According to transition-state theory on r²SCAN+rVV10, the reaction HBpin → B(pin)* + H* (HBpin = pinacolborane) on bare Ru(0001) (1.01 nm² cell, gas at 10 Pa) (remark: this method missed its lab check on sticking probabilities; a higher saddle may lie on the way) has a log10 of the rate constant of the reverse reaction in s⁻¹ at 250 °C of 11.8 and a log10 of the reactive uptake coefficient at 250 °C of 0.0.

According to PBEsol ΔSCF on r²SCAN+rVV10 geometries, a Xe atom (no bond to the surface) of reacted XeF2 (split into Xe (with no bond to the surface) and 2 × F (on Cu)) on clean (111) surface of copper (coverage 1.14 per nm²) (remark: its lab check passed, but had no case like this; other products may be lower) has a Xe 3d5/2 core-level binding energy (CLBE, Fermi-level reference, aligned to one measured peak) of 669.91 eV.

At the CCSD(T)//ωB97X-D3(BJ) level, the metathesis reaction Nb(CH3)3Cl2 + AlH3 → NbH(CH3)2Cl2 + AlH2(CH3) in the gas phase (remark: not checked against measurements) shows an enthalpy change of the reaction at 298 K of -8.4 kJ mol⁻¹.

At the PBEsol ΔSCF on r²SCAN+rVV10 geometries level, an O atom (in C5HF6O2; bonded to C, and to Hf of the surface) of reacted hexafluoroacetylacetone (enol) (split into C5HF6O2 (on Hf) and H (on O)) on amorphous HfO2 with 6.7 OH groups/nm² (coverage 0.84 per nm²) (remark: not checked against measurements; one small patch, and a learned potential made the glass; other products may be lower) shows a core-level O 1s binding-energy shift (relative to O bonded to C in gaseous Hhfac) of -2.55 eV.